{"formula": "a Si dangling bond (backed by three Si) near the interface of HfO2/SiO2 on Si(001)", "case": "0.6 Å into the Si from interface 4, the lower (001) face of Si against SiO2, total charge 0, reaction: Si• + H2 → Si-H + H", "xc": "RPBE", "remark": "one path at one site in one model; an end point may not be fully relaxed; the same calculation in HSE06 missed its lab check", "reaction energy for infinitely separated reactants and products [eV]": 1.50}
{"formula": "monoclinic ZrO2", "sg": "P21/c", "case": "Hf on Zr's site next to La on Zr's site, charge -1, atom: Hf with 7 O at 2.06 to 2.21 Å, part of the defect", "xc": "HSE06 ΔSCF on r2SCAN geometries", "remark": "such values missed their lab check, which had only other elements; the frozen core may make Hf's shifts 10 to 20% too large", "Hf 4f core-level binding energy shift relative to substitutional Hf on the Zr site in charge state 0 [eV]": -0.18}
{"formula": "amorphous In-Ga-Zn oxide (In:Ga:Zn = 2:1:3)", "case": "O atom (bonded to 3 In and 1 Ga at 1.92 to 2.31 Å), defect-free, quenched sample 7", "xc": "HSE06 on r2SCAN geometries", "remark": "such values missed their lab check; a learned potential made the glass", "nuclear quadrupole coupling constant C_Q of ¹⁷O [MHz]": 2.50}
{"formula": "α-aluminum oxide", "sg": "R-3c, No. 167", "case": "substitutional Sc impurity at the Al site (Sc_Al), defect charge -1, spin magnetic moment 1 μ_B", "xc": "r²SCAN", "Sc displacement from the ideal lattice site [Å]": 0.17}
{"formula": "monoclinic (P21/c) Hf0.25Zr0.75O2 with Si on 6.25% of the cation sites", "case": "stress-free, one quasi-random Zr23Hf7Si2O64 cell", "xc": "r2SCAN+rVV10", "remark": "not checked against measurements", "min(a_pc, b_pc, c_pc) [Å]": 5.129, "intermediate pseudocubic lattice constant [Å]": 5.161, "longest pseudocubic lattice parameter [Å]": 5.357}
{"formula": "CO* → C* + O* reaction on silicon-terminated NiSi2(111) precovered with 15.6 silicon atoms per nm²", "case": "surface cell area 1.15 nm²", "xc": "r2SCAN+rVV10//rev-vdW-DF2", "remark": "not checked against measurements; the surface itself rearranges; an adsorbed state may be short-lived", "Δ_rE for separately adsorbed species [eV]": -0.44}
{"formula": "Al(CH3)2Cl* → Al(CH3)Cl* + CH3* on the Al/Cu-terminated η2-CuAl(001) surface, indexed with b < c < a", "xc": "rev-vdW-DF2", "remark": "this method puts whole depositions too far uphill", "Δ_rE for separately adsorbed species [eV]": -0.12}
{"formula": "initially bare cubic TaN(100), then modified (added Cl: 2.6 per nm²)", "case": "recoil ejection of Cl from the surface, topmost Cl, bonded to 1 surface Ta atom, initial velocity along the outward normal, 0.77 nm² supercell, T = 0 K", "xc": "r2SCAN molecular dynamics", "remark": "not checked against measurements; the fragment may still share charge with the slab where its flight was stopped", "threshold recoil energy E_th [eV]": 4.50, "recoil threshold in units of the frozen-atom removal energy": 0.98}
{"formula": "amorphous Ga-Zn oxide (Ga:Zn = 2:1)", "case": "Zn atom (neighbours O at 1.85, 1.90 and 1.95 Å; nearest metal Ga at 2.85 Å; 2.48 Å from the defect) at an O vacancy (charge +2; the missing O was bonded to 2 Ga and 1 Zn; nearest metals Ga at 1.9 Å, Ga at 2.1 Å, Zn at 2.5 Å, Ga at 3.4 Å and Ga at 3.5 Å)", "xc": "r²SCAN", "remark": "not checked against measurements; a learned potential made the glass; without the cell's charged background, about 0.2 eV higher per unit of positive charge; with the core hole its sign may differ", "initial-state Zn 1s core-level shift (CLS) from the mean Zn binding energy in the defect-free film [eV]": 0.83, "ΔE_B(Zn 1s, initial state) with respect to the same site in the defect-free cell [eV]": 0.89}
{"formula": "amorphous indium gallium zinc oxide with an atomic ratio of In:Ga:Zn = 1:3:2", "case": "O atom (bonded to 3 Ga; 3.63 Å from the defect) at interstitial H (charge +1; as a hydroxyl; nearest metals Ga at 2.4 Å, Zn at 2.6 Å, In at 3.0 Å, Ga at 3.1 Å and Zn at 3.3 Å)", "xc": "LAK on r2SCAN geometries", "remark": "such values missed their lab check; a learned potential made the glass", "nuclear quadrupole coupling constant C_Q of ¹⁷O [MHz]": 5.45}
{"formula": "H/Si(110) (H-capped everywhere but the reacting site)", "case": "gain peak (mostly the Si-H stretch of SiH bonded to Ge and two Si) in the infrared difference spectrum (after less before, reacting groups only, field normal to the surface, 20 cm-1 line width) of the step SiH3CH3(g) → SiH2CH3* + H* (at two bonded surface atoms (bare Ge and bare Ge)), cell area 1.3 nm²", "xc": "r2SCAN+rVV10", "remark": "not checked against measurements; the product may have lower forms", "increase in I_IR per cell, reported as one line of the same peak amplitude [km/mol]": 7.5}
{"formula": "reaction Mo((CH3)3CN)2(N(CH3)2)2* → Mo((CH3)3CN)2(N(CH3)2)* + N(CH3)2* on Mo(321) precovered with 1.8 (CH3)3CN per nm²", "case": "surface cell area 1.67 nm²", "xc": "harmonic transition-state theory on optB88-vdW//rev-vdW-DF2", "remark": "the same calculation in rev-vdW-DF2 missed its lab check on clean surfaces' barriers; it may split as it lands; may be too fast, as any rise to the separated fragments isn't counted", "log10 k_fwd (s⁻¹) at 200 °C": 7.3, "log10 k_fwd (s⁻¹) at 300 °C": 8.1, "log10 k_fwd (s⁻¹) at 400 °C": 8.6}
{"formula": "amorphous indium gallium zinc oxide with an atomic ratio of In:Ga:Zn = 2:1:2", "case": "H on metal at an O vacancy holding one H (charge -1; with two electrons trapped on metals)", "xc": "LAK on r2SCAN geometries", "remark": "such values missed their lab check, which had only other elements; a learned potential made the glass; most sites may ionize in a larger cell; some sites aren't minima in HSE06; some sites include a lasting rearrangement of the glass; most sites are probably less stable than at charge +1", "average absolute value of C_Q(²H) across 25 sites [MHz]": 0.064, "lower end of the range of ²H C_Q magnitudes at 25 sites [MHz]": 0.031, "maximum magnitude of the ²H quadrupolar coupling constant C_Q over 25 sites [MHz]": 0.105, "1σ spread in the magnitude of C_Q(²H) across 25 sites [MHz]": 0.019, "mean abs(C_Q) of ²H over 4 sites coordinated by 1 Ga and 1 Zn [MHz]": 0.079, "⟨abs(C_Q)⟩ of ²H over 5 sites bonded to 2 In [MHz]": 0.060}
{"formula": "InGaZnO4 (amorphous, low density, 4.75 g/cm³)", "case": "In atom (bonded to 4 O; 3.74 Å from the defect) at two interstitial H from a split H2 (charge 0; as one H on metal and a hydroxyl; the metals nearest to either H are Zn at 1.9 Å, In at 1.9 Å, Ga at 2.4 Å, In at 2.5 Å and Zn at 3.2 Å)", "xc": "LAK on r2SCAN geometries", "remark": "such values missed their lab check, which had only other elements; a learned potential made the glass", "¹¹⁵In NQCC (C_Q) [MHz]": 336}
{"formula": "non-crystalline In-Ga oxide of metal composition In:Ga = 1:1", "case": "O atom (bonded to 2 In and 1 Ga; 2.74 Å from the defect) at interstitial H (charge -1; as H on metal; nearest metals Ga at 1.7 Å, In at 1.8 Å, Ga at 2.7 Å, In at 3.1 Å and Ga at 3.3 Å)", "xc": "LAK on r2SCAN geometries", "remark": "such values missed their lab check; a learned potential made the glass; usually not the lowest form at this charge; includes a lasting rearrangement of the glass", "nuclear quadrupole coupling constant C_Q of ¹⁷O [MHz]": 4.93}
{"formula": "bare zinc-blende ZnS(110)", "case": "N atom (bonded to 2 C and Si, and to Zn of the surface) of intact adsorbed SiMe3(NMe2), adsorbed at an areal density of 0.82/nm²", "xc": "r2SCAN ΔSCF on r2SCAN+rVV10 geometries", "remark": "its lab check passed, but had no case like this", "BE(N 1s) relative to E_vac of the surface prior to adsorption (single-line experimental calibration) [eV]": 404.58}
{"formula": "initially bare InP(110), after adsorbing 1.4 I per nm²", "case": "reaction HI(g) → I(surface) + 1/2 H2(g), 1.47 nm² cell", "xc": "rev-vdW-DF2//r2SCAN+rVV10", "remark": "r2SCAN+rVV10 missed its lab check on metals", "average reaction energy from zero to this coverage [eV]": -1.08}
{"formula": "hydroxylated monoclinic HfO2(001) surface (7.6 bridging OH/nm²)", "case": "N atom (in C11H24N3Zr; bonded to 2 C and Zr) of reacted ZrCp(NMe2)3 (turned into C11H24N3Zr (with H from the slab, on Hf and O)), adsorbed at an areal density of 0.95/nm²", "xc": "r2SCAN on r2SCAN+rVV10 geometries", "remark": "other products may be lower", "ground-state Bader charge of N [e]": -1.29, "N Bader charge (core-hole state, incl. hole charge) [e]": -1.20, "Bader electrons gained by the adsorbate upon core-hole creation (overestimates the charge transfer)": 0.22}
{"formula": "MoCl5 on the rutile SnO2 (110) surface, bare", "case": "0.78 intact molecules per nm²", "xc": "rev-vdW-DF2//r2SCAN+rVV10", "remark": "not checked against measurements; the gap nearly closes, so it's sensitive to the cell and method; depends on the slab's thickness; at best metastable, as a reacted form is lower in r2SCAN+rVV10", "ΔE_ads (negative means binding) [eV]": -1.88}
{"formula": "H loss from SiH2Cl2* to give SiHCl2* and H* on the Si-terminated (10-12) facet of NbSi2 already carrying 5.2 I adatoms per nm²", "case": "surface cell area 1.53 nm²", "xc": "rev-vdW-DF2", "remark": "this method missed its lab check on clean surfaces' barriers; the layer rearranges into a higher form than its reference, and a lower one may exist; the barrier may be far too high, as the top wasn't joined to the reactant; any barrier to entering the layer is left out; no saddle, as the path falls straight to the products", "top of the proposed energy profile, with the gas-phase reactant as the zero of energy [eV]": -0.13}
{"formula": "wurtzite AlN", "sg": "P63mc", "case": "Sc on Al's site next to a vacancy of N, in its lowest form at each charge", "xc": "DD-r2SCAN", "remark": "not checked against measurements", "Ω_rel for q = -1 with E_F at the valence-band maximum [Å³]": 6.2, "relaxation volume (charge state -1, electron reservoir at the CBM) [Å³]": -0.8, "strain derivative of the defect formation energy, dE_f/dε, for biaxial tension in the (001) plane, q = -1, E_F at the VBM [meV/%]": -249, "rate of change of the formation energy with uniaxial-stress tensile strain along [100], q = -1, Fermi energy at the valence band edge, lowest value over orientations [meV/%]": -119, "max. dE_f/dε over orientations (uniaxial stress ∥ [100], tensile ε > 0, q = -1, E_F = E_VBM) [meV/%]": -74}
{"formula": "H/ZrN(100) with 9.5 H atoms nm⁻² adsorbed on the originally clean surface", "case": "removal of one surface atom as NH3(g), 0.84 nm² surface cell", "xc": "RPBE//r2SCAN+rVV10", "remark": "not checked against measurements; an upper bound", "ΔE_removal at the most favorable site found, with any ligands drawn from the surface [eV]": 1.76}
{"formula": "Sb on Ti's site in amorphous Ti38B25N37", "case": "mean over sites", "xc": "r²SCAN", "remark": "not checked against measurements; a learned potential made the glass; some hops differ from the host atom's; sites were chosen for an easy hop of the host's atom", "impurity–vacancy binding energy with a neighboring V_Ti (positive values mean attraction) [eV]": 0.67, "ΔQ relative to Ti self-diffusion (ΔE_m − E_b, vacancy mechanism, E_b > 0 for attraction) [eV]": -0.90}
{"formula": "GeSe in the amorphous state", "case": "reaction Ge-Se + H2 → Ge-H + H-Se of one molecule with one Ge-Se bond, at one Ge–Se bond (2.53 Å) chosen for its low-lying transition state, where the attacked Ge has 2 Se and 1 Ge neighbors and the leaving Se has 2 Ge neighbors and a bond angle of 99°", "xc": "transition-state theory on r2SCAN+rVV10", "remark": "not checked against measurements; a learned potential made the glass; the highest of 2 saddles; a higher saddle may lie on the way; no tunnelling or back reaction", "log₁₀ A (pre-exponential factor A in s⁻¹, with zero-point correction, 25 °C)": 12.5, "log₁₀ k (k in s⁻¹, from the reactant complex, 400 °C)": 5.6, "reaction rate per bond at 400 °C in equilibrium with a gas reservoir at 1 bar (log10 of the value in s⁻¹)": -0.2, "log₁₀ A (pre-exponential factor A in s⁻¹, with zero-point correction, 400 °C)": 11.8, "log₁₀ k (k in s⁻¹, from the reactant complex, 900 °C)": 7.9, "reaction rate per bond at 900 °C in equilibrium with a gas reservoir at 1 bar (log10 of the value in s⁻¹)": 2.6}